| Formula | Space group | Case | Functional | V/N [Å3/atom] |
|---|---|---|---|---|
| WReO6 | P4/mmm | +1.5% biaxial strain in the (110) plane | WC | 13.8 |